Computed values

Task: estimate the HSE06-D3(BJ)//r2SCAN+rVV10 result for Ge2H6 adsorbed on a-SiO2 in the dried state (surface concentration of free OH: 1.4/nm²) with Si sites that are strained and exposed (1.45 nm² surface unit cell) (remark: not checked against measurements; one patch of a glass that a learned potential made; the slab has a lower form).
Answer: molecular adsorption energy (negative if bound) -0.69 eV